Simulation summary

According to PET-OMAD-S (machine-learned potential), Zr₃Sb₄ (space group I4/mmm) has a formation enthalpy of -0.63 eV atom⁻¹.
At the SCAN+rVV10 level, Sr₆SSe₃Te₂ (space group C2/m) (remark: doubtful: it includes the strain energy of another functional's geometry) shows a formation enthalpy of -2.21 eV atom⁻¹.
At the DFT (r2SCAN) level, Zr₂Nb₂AlGa (space group I4mm) shows a formation enthalpy of -0.42 eV atom⁻¹.
At the PET-OMat-S (machine-learned potential) level, Ti4MoAl3 (space group P4/mmm) shows a formation enthalpy of -0.32 eV atom⁻¹.
At the DFT (LDA) level, Mn5Co (space group Amm2) shows a formation enthalpy of -0.08 eV atom⁻¹.
According to DFT (r2SCAN), A15 V₃Sb (space group Pm-3n) has a formation enthalpy of -0.27 eV atom⁻¹.
At the DFT-PBEsol level, In4Al2SbAs5 (space group P3m1) shows a formation enthalpy of -0.19 eV atom⁻¹.
According to r2SCAN+rVV10, Cd2SnCuSe4 (space group Imm2) has a formation enthalpy of -0.20 eV atom⁻¹.
At the DFT (LDA) level, In₂Ga₅PBi₆ (space group R3m) (remark: doubtful: it includes the strain energy of another functional's geometry) shows a formation enthalpy of 0.07 eV atom⁻¹.
According to MS-B86bl, Nb₃MoC₂N₂ (space group P3m1) (remark: doubtful: it includes the strain energy of another functional's geometry) has a formation enthalpy of -0.60 eV atom⁻¹.
According to hybrid DFT (HSE06), InAsSTe₂ (space group Imm2) (remark: doubtful: it includes the strain energy of another functional's geometry) has a formation enthalpy of 0.01 eV atom⁻¹.
According to SevenNet-l3i5 (machine-learned potential), KBe₂BO₃H₂ (space group R32) (remark: doubtful: it relaxed to a cell whose proportions differ from the given one's by over 8%) has a formation enthalpy of -1.75 eV atom⁻¹.
At the RPA@PBEsol level, Ti₂CrN (space group R3m) (remark: doubtful: it includes the strain energy of another functional's geometry) shows a formation enthalpy of -0.72 eV atom⁻¹.
According to PET-OMat-S (machine-learned potential), MgIn₂ZnSn₂ (space group Ibam) has a formation enthalpy of -0.01 eV atom⁻¹.
According to r2SCAN+D4+SOC, Al₅GaN₅As (space group P1) has a formation enthalpy of -1.11 eV atom⁻¹.
At the r2SCAN+rVV10 level, YRu₂NiGa₄ (space group R-3m) shows a formation enthalpy of -0.47 eV atom⁻¹.
At the DFT-PBEsol level, Sn2CdS3 (space group Cmmm) (Amm2 order) shows a formation enthalpy of -0.48 eV atom⁻¹.
At the BLYP level, Zr₂TiGe₆ (space group C222) shows a formation enthalpy of -0.25 eV atom⁻¹.
According to DFT (LDA), Y₄FeZn₃ (space group P4/mmm) (remark: doubtful: it includes the strain energy of another functional's geometry) has a formation enthalpy of -0.24 eV atom⁻¹.
According to rev-vdW-DF2, ReMo₂Te₆ (space group C2/m) (remark: doubtful: it includes the strain energy of another functional's geometry) has a formation enthalpy of 0.03 eV atom⁻¹.
At the r2SCAN-L level, Cs2WBr4I2 (space group I4/mmm) (remark: doubtful: it includes the strain energy of another functional's geometry) shows a formation enthalpy of -1.20 eV atom⁻¹.
According to hybrid DFT (HSE06), TaTi₂ (space group Fd-3m) has a formation enthalpy of 0.18 eV atom⁻¹.
According to DFT-PBEsol, Y2Si2S7 (space group C2/m) has a formation enthalpy of -1.19 eV atom⁻¹.
At the TPSS level, Ti6C3N2 (space group C2/m) (remark: doubtful: it includes the strain energy of another functional's geometry) shows a formation enthalpy of -1.32 eV atom⁻¹.